A (110) film of K2NaZnF6 (about 9 Å thick) was studied in DFT (PBEsol), where its unit-cell parameter a equals 5.863 angstrom, its lattice constant b equals 8.292 angstrom, its mean nearest-neighbour (NN) spacing equals 2.127 angstrom and its thickness between the outermost atoms equals 8.227 angstrom.
Within r2SCAN meta-GGA, S₈Zr₅ (R3̄m) is found to have a unit-cell parameter a of 7.280 angstrom and a c-axis length of 17.98 angstrom.
Within r2SCAN meta-GGA, a substitutional Mn impurity at the Fe site in FePS (P2₁/c) (1 in 12) is found to have a unit-cell parameter a of 5.512 angstrom, a lattice constant b of 5.505 angstrom, a c-axis length of 5.556 angstrom, an average nearest-neighbor distance at the 6-coordinate dopant site of 2.270 angstrom and an atomic volume change ΔΩ/Ω0 of 0.742 %.
AlAu₄P₁₀ (R3m) was studied in r2SCAN meta-GGA, where its unit-cell parameter a equals 7.293 angstrom and its c-axis length equals 18.28 angstrom.
Ga substituting for Fe in FeSO4 (Pnma) (1 in 8) was studied in r2SCAN meta-GGA, where its unit-cell parameter a equals 8.691 angstrom, its lattice constant b equals 6.766 angstrom, its c-axis length equals 4.791 angstrom, its average nearest-neighbor distance at the 6-coordinate dopant site equals 2.005 angstrom and its atomic volume change ΔΩ/Ω0 equals -0.610 %.
AgCu₂PSe₄ (I4̄2m) was studied in r2SCAN meta-GGA, where its unit-cell parameter a equals 5.787 angstrom, its c-axis length equals 10.39 angstrom, its volumetric mass density equals 5.555 g cm⁻³, its mean nearest-neighbour (NN) spacing equals 2.347 angstrom and its separation of the closest pair of atoms equals 2.262 angstrom.
CaO₄W (P2/c) was studied in HSE06 hybrid DFT, where its unit-cell parameter a equals 5.162 angstrom, its lattice constant b equals 5.856 angstrom, its c-axis length equals 5.143 angstrom, its volumetric mass density equals 6.158 g cm⁻³, its mean nearest-neighbour (NN) spacing equals 1.902 angstrom and its β angle of the conventional unit cell equals 92.89 °. Measurements on CaO4W (scheelite, I41/a) find a density of 6.01 g/cm³.
Hf substituting for Zn in stannite Cu2ZnGeSe4 (I-42m) (1 in 4) was studied in r2SCAN meta-GGA, where its unit-cell parameter a equals 5.653 angstrom, its c-axis length equals 11.23 angstrom, its average nearest-neighbor distance at the 4-coordinate dopant site equals 2.523 angstrom and its atomic volume change ΔΩ/Ω0 equals 2.991 %.
Ir substituting for In in chalcopyrite CuInSe2 (I-42d) (1 in 8) was studied in r2SCAN meta-GGA, where its unit-cell parameter a equals 5.809 angstrom, its c-axis length equals 11.41 angstrom, its average nearest-neighbor distance at the 4-coordinate dopant site equals 2.419 angstrom and its atomic volume change ΔΩ/Ω0 equals -2.146 %.
A Li substitutional in hexagonal close-packed Al (6.25% Li) was studied in r2SCAN meta-GGA, where its unit-cell parameter a equals 2.812 angstrom, its c-axis length equals 4.647 angstrom, its average nearest-neighbor distance at the 12-coordinate dopant site equals 2.819 angstrom and its atomic volume change ΔΩ/Ω0 equals -0.289 %.
Within r2SCAN meta-GGA, Ag substituting for Mg in Rb2MgMnF6 (P4/mmm) (1 in 4) (remark: not the ground state) is found to have a unit-cell parameter a of 5.922 angstrom, a c-axis length of 4.172 angstrom, an average nearest-neighbor distance at the 6-coordinate dopant site of 2.323 angstrom and an atomic volume change ΔΩ/Ω0 of 2.700 %.
Ge substituting for Sb (site 3 of 3) in In3Ga2Sb5 (F222) (1 in 15) was studied in r2SCAN meta-GGA, where its unit-cell parameter a equals 6.322 angstrom, its lattice constant b equals 6.333 angstrom, its c-axis length equals 32.09 angstrom, its average nearest-neighbor distance at the 4-coordinate dopant site equals 2.620 angstrom and its atomic volume change ΔΩ/Ω0 equals -1.499 %.
A substitutional Ga impurity at the Ni site in AuMnNiPd (I4̄m2) (1 in 8) was studied in DFT (PBEsol) (remark: doubtful), where its unit-cell parameter a equals 3.860 angstrom, its c-axis length equals 7.463 angstrom, its average nearest-neighbor distance at the 12-coordinate dopant site equals 2.728 angstrom and its atomic volume change ΔΩ/Ω0 equals 0.887 %.
Within r2SCAN meta-GGA, a substitutional Nb impurity at the Ta site (site 4 of 5) in MoTa₇ (Pmmm) (1 in 28) is found to have a unit-cell parameter a of 3.285 angstrom, a lattice constant b of 4.647 angstrom, a c-axis length of 9.283 angstrom, an average nearest-neighbor distance at the 14-coordinate dopant site of 3.036 angstrom and an atomic volume change ΔΩ/Ω0 of -0.011 %.
Within r2SCAN meta-GGA, a substitutional Re impurity at the Mn site in CrMnPd₆ (P4/mmm) (1 in 4) is found to have a unit-cell parameter a of 3.895 angstrom, a c-axis length of 7.792 angstrom, an average nearest-neighbor distance at the 12-coordinate dopant site of 2.716 angstrom and an atomic volume change ΔΩ/Ω0 of -0.096 %.
Within r2SCAN meta-GGA, Cu4In3Sn (Pmm2) is found to have a unit-cell parameter a of 3.515 angstrom, a lattice constant b of 4.122 angstrom and a c-axis length of 9.725 angstrom.
A substitutional P impurity at the S site in CuGaMg₂S₄ (I4̄2m) (1 in 16) was studied in r2SCAN meta-GGA, where its unit-cell parameter a equals 5.499 angstrom, its c-axis length equals 10.96 angstrom, its average nearest-neighbor distance at the 4-coordinate dopant site equals 2.381 angstrom and its atomic volume change ΔΩ/Ω0 equals 0.611 %.
A substitutional Mg impurity at the In site (next to 1 As and 3 Sb) in AsGa₂In₃Sb₄ (P1) (1 in 9) was studied in r2SCAN meta-GGA, where its unit-cell parameter a equals 4.407 angstrom, its lattice constant b equals 6.331 angstrom, its c-axis length equals 11.74 angstrom, its average nearest-neighbor distance at the 4-coordinate dopant site equals 2.737 angstrom and its atomic volume change ΔΩ/Ω0 equals -0.613 %.
Y substituting for Sc (site 3 of 3) in Sc5S6 (C2/m) (1 in 15) was studied in r2SCAN meta-GGA, where its unit-cell parameter a equals 6.384 angstrom, its lattice constant b equals 11.04 angstrom, its c-axis length equals 6.400 angstrom, its average nearest-neighbor distance at the 6-coordinate dopant site equals 2.672 angstrom and its atomic volume change ΔΩ/Ω0 equals 1.548 %.
Within DFT (PBEsol), Ni₇Pt₅ (C2/m) is found to have a unit-cell parameter a of 7.369 angstrom, a lattice constant b of 7.445 angstrom, a c-axis length of 5.787 angstrom, a volumetric mass density of 15.31 g cm⁻³, a mean nearest-neighbour (NN) spacing of 2.533 angstrom and a β angle of the conventional unit cell of 108.7 °.
Ge2Sb4SeTe7 (Pm) was studied in r2SCAN+rVV10, where its unit-cell parameter a equals 7.293 angstrom, its lattice constant b equals 4.212 angstrom and its c-axis length equals 14.16 angstrom.
Within DFT (PBEsol), CeKSe₄ (P4/nbm) is found to have a unit-cell parameter a of 6.255 angstrom, a c-axis length of 8.293 angstrom, a volumetric mass density of 5.068 g cm⁻³, a mean nearest-neighbour (NN) spacing of 2.701 angstrom and a separation of the closest pair of atoms of 2.453 angstrom.
Within r2SCAN meta-GGA, a substitutional Sb impurity at the P site (site 2 of 3) in Ni₃P₄RuY₂ (P4̄m2) (1 in 16) is found to have a unit-cell parameter a of 3.993 angstrom, a c-axis length of 9.292 angstrom, an average nearest-neighbor distance at the 4-coordinate dopant site of 2.424 angstrom and an atomic volume change ΔΩ/Ω0 of 2.056 %.
Within r2SCAN meta-GGA, O substituting for C in Nb2C (P-3m1) (1 in 9) is found to have a unit-cell parameter a of 3.135 angstrom, a c-axis length of 4.966 angstrom, an average nearest-neighbor distance at the 6-coordinate dopant site of 2.232 angstrom and an atomic volume change ΔΩ/Ω0 of -0.180 %.